Simulation summary

monoclinic Li2Lu4O7 (C2/c); r2SCAN; density 8.34 g/cm³; energy above competing phases 15 meV/atom; cohesive energy 6.53 eV/atom
cubic Eu3SbN (Pm-3m); r2SCAN; formation energy -1.23 eV/atom
rhombohedral AgP3Se6 (R3); optB86b-vdW; calculated excess of a free layer's least direct gap over its band gap 0.11 eV; depth of a free layer's highest filled level below the vacuum's 5.52 eV; step in the vacuum level across a free layer 0.00 eV; calculated excess of a free layer's band gap over the crystal's 0.36 eV; net moment of a free layer 0 μB per nm²
Ta4WOsTe2 (P4mm); r2SCAN+rVV10; density 14.30 g/cm³; energy above competing phases 271 meV/atom; cohesive energy 7.02 eV/atom; states at Fermi level 0.69 per eV per atom
orthorhombic La2(CN2)NI (Cmmm); HSE06; calculated band gap 2.50 eV
monoclinic NaMn2O4 (C2/m); r2SCAN+U; largest atomic moment 3.98 μB; magnetisation 0.00 T; lead of parallel spins over the best other order -13 meV per magnetic atom
rhodonite (CaMn4Si5O15); r2SCAN+U; formation energy -2.85 eV/atom
rhombohedral RbLuO2 (R-3m); G₀W₀@r2SCAN (with r2SCAN's spin-orbit coupling added); calculated least direct gap by G0W0 with spin-orbit coupling 5.66 eV; calculated excess of the least direct gap over the band gap by G0W0 with spin-orbit coupling 0.06 eV